Simulation summary

the aqueous cleavage of the Hf-O bond of Hf(OH)2F-OHf(OH)3 (a cluster model of HfO2) by HCl, 3 further explicit waters, etchant at 1 mol/L, its parts already together, a path on which the metal first binds the new group | r²SCAN-D4/SMD//B3LYP-D4 (remark: this method missed its lab check; the metal has fewer neighbors than in many solids, so may react far more easily than its film; the metal may hold too few waters; ωB97M-V's barriers on metals are below measured ones; forms with a further bridge, which can be much lower, were left out) | Gibbs energy barrier at 25 °C (largest rise from the reactants or any minimum reached first) 51.0 kJ/mol | log10 of the Eyring rate per bond in s⁻¹ (25 °C, 1 mol/L of preassociated etchant) 3.9
tetragonal barium titanate, As at the Ti position, chemical potentials referenced to the elemental phases | hybrid DFT (HSE06) (remark: the perfect host is probably unstable at 0 K; a hybrid suits this metal reservoir poorly; not checked against measurements) | formation energy with Fermi level in mid gap 5.98 eV | most stable charge with Fermi level in mid gap 1 e | formation energy with Fermi level at valence band top (charge +1) 4.29 eV | formation energy with Fermi level at valence band top (charge -1) 9.18 eV
anatase TiO2 with 2 Ta for Ti and 2 N for O in 8 formula units, lowest arrangement found, stress-free, space group P2221, the ideal anatase cell's axes a ≤ b | r²SCAN+rVV10 (remark: not checked against measurements) | lattice constant a 3.816 Å | lattice constant b 3.816 Å | lattice constant c 9.688 Å | volume per formula unit 35.28 Å³ | largest deviation of a cell angle from 90° 0.1 degrees
gas-phase reaction GaCpMe2 → GaCpMe + Me | ωB97M(2)//PBE0-D3(BJ) (remark: not checked against measurements) | bond dissociation enthalpy at 298 K 312.0 kJ/mol
brookite TiO<sub>2</sub> supercell of 8 formula units with 2 Ti replaced by Lu and 1 O removed, most stable of the configurations tested, unstressed P-1 structure | HSE06 on r²SCAN+rVV10 geometries (remark: not checked against measurements; the brookite cell is partly reconstructed; the brookite cell's phonons weren't tested; 4f levels left out) | computed band gap 4.24 eV
layered hexagonal GaN doped with 16.7 cat% La, held flat, unstressed, disorder represented by a single Ga<sub>40</sub>La<sub>8</sub>N<sub>48</sub> quasirandom cell | DFT (r2SCAN) (remark: not checked against measurements) | lattice constant a 3.430 Å | lattice constant c 5.119 Å
Sr + Tc system (two neutral atoms in free space), lowest-energy spin-unrestricted solution found | scalar-relativistic r²SCAN | net number of unpaired spins (0.3 Å apart) 1 | net number of unpaired spins (0.4 Å apart) 1 | net number of unpaired spins (0.45 Å apart) 1 | net number of unpaired spins (0.5 Å apart) 1 | net number of unpaired spins (0.6 Å apart) 1 | net number of unpaired spins (0.7 Å apart) 1
dissociation of gaseous Pt(CO)<sub>2</sub> into Pt(CO) and CO | ωB97M-V//ωB97X-D3(BJ) (remark: not checked against measurements) | bond dissociation energy at 0 K 1.97 eV
Si(111) with every top Si atom bearing a single H, etch step (*Si)SiCl3 + HF(g) → *SiH + SiCl3F(g) (HF breaking the last Si-Si back bond), surface area of 1.15 nm² per cell | transition-state theory on r²SCAN+rVV10 (remark: this method missed its lab check on barriers) | log10 of the rate of crossing the barrier in s⁻¹ (from the gas at 1 Torr, per free site, 25 °C) -22.3 | log10 of the rate of crossing the barrier in s⁻¹ (from the gas at 1 Torr, per free site, 250 °C) -11.6 | log10 of the rate of crossing the barrier in s⁻¹ (from the gas at 1 Torr, per free site, 600 °C) -5.7 | log10 of the rate constant of crossing the barrier in s⁻¹ (from the adsorbed state, 25 °C) -16.6 | log10 of the rate constant of crossing the barrier in s⁻¹ (from the adsorbed state, 250 °C) -4.6
gaseous TaCl4(OH), name: tetrachloro(hydroxo)tantalum | binary-encounter-Bethe (BEB) theory on Hartree-Fock orbitals with an ωB97M-V threshold (remark: not checked against measurements; Hartree-Fock's electronic state may differ from DFT's) | electron-impact ionization rate coefficient (Maxwellian electrons, kT = 2 eV) 1.9e-16 m³/s | electron-impact ionization rate coefficient (Maxwellian electrons, kT = 3 eV) 2.2e-15 m³/s | electron-impact ionization rate coefficient (Maxwellian electrons, kT = 5 eV) 1.8e-14 m³/s | electron-impact ionization rate coefficient (Maxwellian electrons, kT = 10 eV) 1.1e-13 m³/s
monoclinic (P21/c) Hf0.5Zr0.5O2 with La on 3.12% of the cation sites, Al on 3.12% of the cation sites and compensating vacancies on 1.56% of the O sites, stress-free, one quasi-random Hf15Zr15LaAlO63 cell | DFT (r2SCAN) | mean static permittivity (at fixed strain) 19.6 | lowest principal static permittivity (at fixed strain) 16.6 | middle principal static permittivity (at fixed strain) 20.6 | highest principal static permittivity (at fixed strain) 21.5
SiH<sub>3</sub>Cl* dissociation to SiH<sub>2</sub>Cl* + H* over the Ru/Si-terminated CsCl-type RuSi(110) slab | rev-vdW-DF2 (remark: this method missed its lab check; it probably has a faster way to split) | activation barrier from the adsorbed reactant 0.33 eV | energy of the transition state relative to the gas-phase reactant -1.35 eV
PtSi(011) (axes b < a < c), Si-terminated, with an atomic Cl adlayer, in-plane cell area 1.58 nm² | rev-vdW-DF2 | work function (0.6 per nm²) 5.14 eV | mean Bader charge per adsorbate (0.6 per nm²) -0.72 e | work function (2.5 per nm²) 5.34 eV | mean Bader charge per adsorbate (2.5 per nm²) -0.71 e | work function (3.8 per nm²) 5.43 eV | mean Bader charge per adsorbate (3.8 per nm²) -0.71 e
Si<sub>3</sub>N<sub>4</sub>(0001) (β phase, NH<sub>2</sub>: 6.0 nm⁻², NH: 6.0 nm⁻²), W atom (in C10H24N3W; bonded to 3 N, and to N of the surface) of the adsorbed product of the step N-H* + W(NtBu)2(NMe2)2 → N-W(NtBu)2(NMe2)* + HNMe2, surface coverage 0.67 nm⁻² | PBEsol ΔSCF on r²SCAN+rVV10 geometries (remark: not checked against measurements; the product may have lower forms; less sure for a transition metal in a compound) | core-level W 4f7/2 binding-energy shift (relative to W bonded to 4 N in gaseous W(NtBu)2(NMe2)2) -0.84 eV
bare Ru(0001), (2,4-dimethylpentadienyl)(ethylcyclopentadienyl)ruthenium adsorbed on a full inhibitor layer of butylphosphonic acid (bound by BuPO3H2 → PC4H10O3* + ½ H2; 5.7 per nm²), less one molecule per cell,, 1.57 nm² cell | transition-state theory on optB88-vdW//r²SCAN+rVV10 (remark: not checked against measurements; the reference layer relaxed to a lower form; with estimated vibrations) | log10 of the rate constant of molecular desorption in s⁻¹ (150 °C) 11.2 | log10 of the rate constant of molecular desorption in s⁻¹ (250 °C) 12.7
interstitial H at the coincidence interface of Al-terminated θ-CuAl2(001) with TiN(001), interfacial solute density of one atom per 0.72 nm², 1:4 surface cells in coincidence at 0°, TiN side strained by 0.3% and 0.3% | DFT (r2SCAN) (remark: not checked against measurements; an idealized interface, with no sites tried inside the TiN) | segregation energy from an interstitial site in bulk CuAl2 (negative if bound) (most stable site) -0.47 eV